Formula & Space group & Functional & Remark & Total energy with respect to the I-42d structure [meV/atom] \\
\hline
NaS2 & P63/mmc & PET-OMAD-S (machine-learned potential) & doubtful: it includes the strain energy of another functional's geometry & 759.6 \\
rhombohedral AgGaO2 (silver gallium oxide) & R3m, no. 160 & PBEsol & - & -32.32 \\